{"compound": "VMnLi2F6", "space_group": "R3", "method": "r²SCAN+U", "separation of the two highest valence bands in the VBM spin channel [eV]": 0.00, "absolute energy difference between the majority- and minority-spin VBMs [eV]": 2.16}
{"compound": "OsNiHgO6", "space_group": "P312", "method": "r²SCAN+U", "separation of the two highest valence bands in the VBM spin channel [eV]": 0.35}
{"compound": "C6H8MnN2O4S", "space_group": "Cmcm", "method": "r²SCAN+rVV10", "separation of the two highest valence bands in the VBM spin channel [eV]": 0.00}
{"compound": "MnK2Br2F2", "space_group": "I4/mmm", "method": "r²SCAN+U", "separation of the two highest valence bands in the VBM spin channel [eV]": 0.51}
{"compound": "Bi2FeInO6", "space_group": "R3", "method": "r²SCAN+U", "separation of the two highest valence bands in the VBM spin channel [eV]": 0.00}
{"compound": "Mo3YBa4O12", "space_group": "Immm", "method": "r²SCAN+U", "separation of the two highest valence bands in the VBM spin channel [eV]": 0.03}
{"compound": "CoCdKCl5", "space_group": "C2/c", "method": "r²SCAN+U+rVV10", "separation of the two highest valence bands in the VBM spin channel [eV]": 0.00}
{"compound": "FeMnTlCl5", "space_group": "P-1", "method": "r²SCAN+U+rVV10", "separation of the two highest valence bands in the VBM spin channel [eV]": 0.08}
{"compound": "NpInAgS4", "space_group": "Imma", "method": "r2SCAN meta-GGA", "separation of the two highest valence bands in the VBM spin channel [eV]": 0.05}
{"compound": "W3AlO8", "space_group": "P-1", "method": "r²SCAN+U", "separation of the two highest valence bands in the VBM spin channel [eV]": 0.03}
{"compound": "PaRuV2O8", "space_group": "Cmmm", "method": "r²SCAN+U", "separation of the two highest valence bands in the VBM spin channel [eV]": 0.30}
{"compound": "Ti2CrO5", "space_group": "P-1", "method": "r²SCAN+U", "separation of the two highest valence bands in the VBM spin channel [eV]": 0.17}